Calculated properties

| formula | space group | case | method | remark | result |
|---|---|---|---|---|---|
| K4TiSe4 | P-43m | - | PBEsol | - | εs 7.9 |
| LuTaO₄ | #115 | under 6 GPa pressure | PBE0@PBE | - | calculated Eg^dir 5.771 eV |
| ordered Ge₀.₅Si₀.₅O₂ | #65 | - | r²SCAN0 | - | calculated energy band gap 6.42 eV |
| TaMnB2 | Amm2 | +0.75% biaxial strain in the (010) plane | MACE-MPA-0 (machine-learned potential) | doubtful: it relaxed to a cell whose proportions differ from the given one's by over 8% | volume per atom 9.8 A^3/atom |